Task: estimate the r2SCAN on HSE06 geometries result for interstitial B in cubic boron nitride (charge 0, spin 1/2, about C2v symmetry, nucleus: B with 3 N at 1.54 to 1.57 Å and 1 B at 1.55 Å, 2.33 Å from the atom with the most spin, mean of 2 alike) (remark: in a test radical the isotropic part was over 25% off the all-electron value).
Answer: isotropic hyperfine parameter a for ¹¹B 102 MHz and A_dip(¹¹B) (A∥ = A_iso + 2A_dip) 16.6 MHz